At the DFT (PBEsol) level, monoclinic Co₂Pb₃Y₃ in C2/m, monoclinic shows a density of states within about 0.2 eV of the Fermi level of 0.701 states/eV per atom. According to DFT (PBEsol), tetragonal Br₂I₄NbRb₂ in I4/mmm, tetragonal has a density of states within about 0.2 eV of the Fermi level of 0.928 states/eV per atom. According to r²SCAN+rVV10, Ni2CuSn in P4/mmm has a density of states within about 0.2 eV of the Fermi level of 0.494 states/eV per atom and a mean Fermi velocity of 5.110 10⁵ m/s. According to DFT-LDA, rhombohedral AsCa₂Ni₃ in R3̄m, rhombohedral has a calculated band gap of 0.00 eV. At the HSE06 hybrid DFT level, Sr2Au6Sn in C2/m shows a calculated band gap of 0.00 eV. According to DFT (PBEsol), rhombohedral ordered Mg₀.₄Hg₀.₂Zn₀.₄Se in R3m, rhombohedral has a formation energy of -0.77 eV/atom. At the HSE12s level, trigonal AlGa₄InN₆ in P3, trigonal shows a reflectance at 589 nm of 15.01 %, a refractive index at 589 nm of 2.265, an extinction coefficient at 589 nm of 0.000, a refractive index at 193 nm of 2.768 and an extinction coefficient at 193 nm of 0.701. At the HSE06+D3(BJ) level, Mo2VSe4Te2 in P3m1 (remark: doubtful: it includes the strain energy of another functional's geometry) shows a formation energy of -0.57 eV/atom. According to HSE06 hybrid DFT, AgZn2ScSe4 in Pm has a calculated smallest direct gap of 1.905 eV. At the r2SCAN meta-GGA level, tetragonal AuPd₁₂Sn₃ in P4/mmm, tetragonal (remark: doubtful: the average over energy may be far from the value at the Fermi level itself, and can even change the other way) shows a density of states within about 0.4 eV of the Fermi level of 0.668 states/eV per atom. According to DFT (PBEsol), monoclinic AsGa₃In₃P₅ in Pm, monoclinic has a volume of 24.3 Å³/atom. At the PBEsol+DMFT level, tetragonal BrCs₂F₆Fe in I4/mmm, tetragonal (+1.2% uniaxial strain along [110]) shows a largest lasting moment of a d shell in the paramagnet of 4.792 μB and a largest instantaneous moment of a d shell of 4.812 μB. According to optB88-vdW, CsBH2F2 in P1 (remark: doubtful: it includes the strain energy of another functional's geometry) has an energy relative to the Imm2 order of -16.50 meV/atom. According to DSH, C10H8N2S2 in P21/c (at 1.5 GPa) has a calculated smallest direct gap of 4.943 eV. According to DFT (PBEsol), orthorhombic gallium vanadate in Pnc2, orthorhombic has an elastic Debye temperature of 554.1 K. According to r2SCAN meta-GGA, orthorhombic AgCuGeHgS₄ in Ama2, orthorhombic has a density of 5.452 g/cm³, a mean distance to the nearest neighbour of 2.313 Å, a lattice constant a of 8.166 Å, a lattice constant b of 7.900 Å, a lattice constant c of 10.82 Å and a mean distance from the S site to its 4 nearest neighbours of 2.428 Å.